hexagonal BaSrNi$_2$O$_6$ (space group P-6m2); r²SCAN+U; m$_h$* (ab plane) 4.5 mₑ; hole effective mass along the c axis 4.2 mₑ